Calculated properties

| formula | symmetry | system | functional | mean Rh 3d5/2 binding energy with a core hole [eV] | range of the Rh 3d5/2 binding energies over the sites [eV] |
|---|---|---|---|---|---|
| Be4Rh2SrP2 | P4/mmm | element: Rh | r2SCAN, with a core hole | 307.48 | 0.77 |
| Rh2RbP2 | I4/mmm | element: Rh | r2SCAN, with a core hole | 308.12 | 0.00 |